{"compound": "CsCl-type thallium(I) bromide", "space_group": "#221", "measured": "Poisson's ratio 0.33, C11 37.6 GPa (cubic, single crystal, 298 K)", "method": "r2SCAN meta-GGA", "Poisson's ratio of a randomly oriented polycrystal": 0.318, "c11 [GPa]": 42.4, "c33 [GPa]": 42.4}
{"compound": "gamma titanium aluminide", "measured": "TiAl (γ, P4/mmm): Poisson's ratio 0.238", "method": "r2SCAN meta-GGA", "Poisson's ratio of a randomly oriented polycrystal": 0.227, "c11 [GPa]": 206, "c12 [GPa]": 62.4, "c13 [GPa]": 80.6, "c33 [GPa]": 169, "c66 [GPa]": 49.3}